DFT results

| compound | case | method | remark | result |
|---|---|---|---|---|
| methylated amorphous SiO2 (a model of SiOCH), with 2.8 Si-CH3 and 1.4 OH per nm² | reaction O-H* + AlMe2(OiPr) → O-AlMe(OiPr)* + CH4 (AlMe2(OiPr) = isopropoxodimethylaluminium), 1.45 nm² cell, gas at 10 Pa | transition-state theory on HSE06-D3(BJ)//r²SCAN+rVV10 | r2SCAN+rVV10 missed its lab check on sticking probabilities; one patch of a glass that a learned potential made; the slab may have a lower form; with estimated vibrations | log10 of the site-normalized net reaction rate in s⁻¹ at 150 °C, with competing channels neglected 3.2; log10 of the site-normalized net reaction rate in s⁻¹ at 250 °C, with competing channels neglected 1.7; log10 of the site-normalized net reaction rate in s⁻¹ at 350 °C, with competing channels neglected 0.6; log10 of the site-normalized net reaction rate in s⁻¹ at 450 °C, with competing channels neglected -0.1 |
| clean W(110) surface | reaction MoCl5 → MoCl4* + Cl* at a full inhibitor layer of 1,3-dimethylimidazol-2-ylidene (bound by IMe → C5H7N2* + ½ H2; 3.4 per nm²), 1.48 nm² periodic slab, gas held at 10 Pa | transition-state theory on optB88-vdW//r²SCAN+rVV10 | not checked against measurements; an unconfirmed saddle; the inhibitors move aside, over an unknown barrier; the product can fall back, so it assumes a further step that takes 1 s; with estimated vibrations | log10 of the site-normalized net reaction rate in s⁻¹ at 250 °C, with competing channels neglected 2.4; log10 of the site-normalized net reaction rate in s⁻¹ at 400 °C, with competing channels neglected 2.1; log10 of the site-normalized net reaction rate in s⁻¹ at 550 °C, with competing channels neglected 1.9 |